Computed values

When InB4N4P [R3m, no. 160] is calculated with r²SCAN, the density of states N(E) averaged over approximately EF ± 0.4 eV is 0.124 states/eV per atom.
When the (11-20) surface of Ca2LaAg2Ge2 [R-3m] (11.4 Å film) is calculated with GGA-PBEsol, the density of states N(E) averaged over approximately EF ± 0.2 eV is 0.497 states/eV per atom.